Q: What does r2SCAN+rVV10 give for RbPbPS4 [P212121]?
A: The max. phonon frequency is 588 cm⁻¹, the frequency of the uppermost LO branch as q → 0 is 587 cm⁻¹, the phonon band centre is 204 cm⁻¹, the Debye temp. (from avg. phonon frequency) is 391 K, the width of the widest forbidden frequency range between phonon bands is 132 cm⁻¹ and the zero-point energy correction is 37.9 meV per atom.